InBi<sub>2</sub>SbTe<sub>6</sub>, neutral vacant Bi site (site 2 of 2) in a sheet, 20-atom cell, from the pure elements by PW91 (remark: doubtful: it includes the strain energy of another functional's geometry) => E<sub>form</sub> 1.83 eV
Cs<sub>2</sub>GeCl<sub>6</sub> [#225], neutral Cs self-interstitial, 36-atom cell, from the pure elements by SevenNet-l3i5 (machine-learned potential) => E<sub>form</sub> -1.89 eV
Mo2SSeTe2 [P3m1], neutral Te vacancy (site 4 of 4), 36-atom cell, from the pure elements by rev-vdW-DF2 => E<sub>form</sub> 2.04 eV
In<sub>4</sub>O<sub>3</sub>Te<sub>3</sub> [#1], neutral vacant In site (site 3 of 4), 30-atom cell, from the pure elements by MACE-MPA-0 (machine-learned potential) => E<sub>form</sub> 1.57 eV
TiZr<sub>2</sub>HfO<sub>8</sub> [#82], neutral vacant O site (3-fold site), 24-atom cell, from the pure elements by SevenNet-l3i5 (machine-learned potential) => E<sub>form</sub> 5.93 eV
scrutinyite-type SnO<sub>2</sub>, neutral vacant O site, 48-atom cell, O-rich by DFT-r2SCAN => E<sub>form</sub> 4.39 eV
Bi<sub>2</sub>SbTe<sub>3</sub> [#156], neutral vacant Te site (site 4 of 6), 36-atom cell, from the pure elements by PET-OMat-S+D3(BJ) (machine-learned potential) => E<sub>form</sub> 1.54 eV
zinc-blende InP [#216], neutral vacant P site, 32-atom cell, P-rich by DFT-PBEsol => E<sub>form</sub> 2.68 eV
Ge<sub>5</sub>Si<sub>3</sub> [#1], neutral vacant Ge site (site 4 of 5), 32-atom cell, Si-rich by r2SCAN+rVV10 (remark: doubtful: it includes the strain energy of another functional's geometry) => E<sub>form</sub> 3.62 eV
rutile GeO2 [P42/mnm], neutral O vacancy, 48-atom cell, Ge-rich by DFT-PBE (remark: doubtful: it includes the strain energy of another functional's geometry) => E<sub>form</sub> 1.94 eV
PtCuAl4 [R-3m], neutral C interstitial, 24-atom cell, from the pure elements by optB86b-vdW (remark: doubtful: it includes the strain energy of another functional's geometry) => E<sub>form</sub> 2.45 eV
hcp Mg [#194], neutral single vacancy, 36-atom cell, from the pure elements by PET-OMat-S (machine-learned potential) => E<sub>form</sub> 0.85 eV [experiment: Mg (hcp, P63/mmc): vacancy formation energy = 0.81 eV]